{"formula": "hydroxylated α-Al2O3(0001), with 15.3 bridging OH per nm²", "case": "Al atom (in C2H6AlO3; bonded to 2 C and O, and to 2 O of the surface) of the adsorbed product of the step O-AlMe2* + O3 → O-AlMe(CH2-OOOH)* (earlier: AlMe3 monomer binds at O-H and loses Me as CH4), coverage 0.73 per nm²", "xc": "r2SCAN on r2SCAN+rVV10 geometries", "remark": "the product may have lower forms", "ground-state Bader charge of Al [e]": 2.39, "q_Bader(Al) with the core hole (hole charge included) [e]": 2.57, "ΔN_Bader of the adsorbate (core-hole state minus ground state, overestimates charge transfer)": 0.26}